formula, symmetry, case, functional, result
Se4 V2 Zr1, "Cm, #8", at 600 K, r²SCAN, lattice thermal conductivity 2.7 W/(m K); isotopically pure lattice thermal conductivity 2.7 W/(m K); lattice thermal conductivity in 100 nm grains 2.1 W/(m K); lattice thermal diffusivity 1.4 mm²/s; isochoric heat capacity 1.93 MJ/(m³ K); heat capacity weighted anharmonic linewidth percent of frequency 2.1
Na4 O4 Pb1, "P1̄, #2", at 300 K, r²SCAN, lattice thermal conductivity (a) 2.4 W/(m K); lattice thermal conductivity (b) 2.5 W/(m K); lattice thermal conductivity (c) 2.2 W/(m K)